Al2ScN3 (space group P3m1), +1.5% uniaxial strain along [1-100]
functional: PBEsol
static k value: 10.9

LiI (space group Fm-3m), at 4 GPa
functional: PBEsol
static k value: 9.5
experiment: LiI (Fm-3m) at ambient pressure: static permittivity 16.904 (300 K)

ordered AlP0.6As0.4 (space group #119), -0.75% biaxial strain in the (110) plane
functional: PBEsol
static k value: 10.9

t-HfO2, -1% uniaxial strain along [001]
functional: PBEsol
static k value: 54.2
experiment: unstrained HfO2 (phase not stated): static permittivity 25 (bulk value)

ordered Sn0.5Si0.5O2 (space group #65)
functional: LDA
static k value: 12.2

vacancy-ordered double perovskite TiCs2Cl6
functional: PBEsol
static k value: 6.8

rock-salt CsF (space group Fm-3m), +4.5% biaxial strain in the (001) plane
functional: PBEsol
static k value: 19.1
experiment: unstrained CsF (Fm-3m): static permittivity 8.108 (300 K)

ScLaO3 (space group #156), at 3 GPa
functional: PBEsol
static k value: 22.1
experiment: ScLaO3 (Pnma) at ambient pressure: static permittivity 30 (298 K)

BiPS4 (space group #82)
functional: LDA
remark: doubtful
static k value: 46.4

GeSiP2O (space group Cc)
functional: PBEsol
static k value: 12.2

GaSbO4 (space group #152)
functional: PBE
static k value: 7.0

ordered Sn0.25Si0.75C (space group #215), +1.6% uniaxial strain along [111]
functional: LDA
static k value: 11.6

ZnIn2Se4 (space group I-4), +2.25% biaxial strain in the (001) plane
functional: PBEsol
remark: doubtful
static k value: 11.6

ZrGeO4 (space group #65)
functional: PBE
remark: doubtful
static k value: 26.8

HfZrS4 (space group P2/m), -2% biaxial strain in the (100) plane
functional: PBE+D3(BJ)
remark: doubtful
static k value: 36.1

TaK2SbO6 (space group #225)
functional: PBEsol
static k value: 18.9

Cu2GaAlO4 (space group P-3m1)
functional: PBE
static k value: 10.1

ZrSi5N8 (space group #166)
functional: PBEsol
static k value: 26.6

double perovskite AgCs2SbCl6
functional: PBE
static k value: 15.2

wurtzite BeTe (space group P63mc), +1.5% uniaxial strain along [11-20], other dimensions held
functional: PBEsol
static k value: 8.5

SiO2 (space group #152)
functional: LDA
static k value: 4.7
experiment: static permittivity 4.5 (quartz, at 1.8 GHz)

WN2 (space group #227), +4.5% uniaxial strain along [001], other dimensions held
functional: PBE
remark: doubtful
static k value: 45.8

GeTiO4 (space group #113)
functional: PBEsol
static k value: 142.2

4H-ZnSe (space group #186), +3.6% biaxial strain in the (0001) plane
functional: PBEsol
remark: doubtful
static k value: 11.1
experiment: unstrained ZnSe (F-43m): static permittivity 9.1 (unclamped)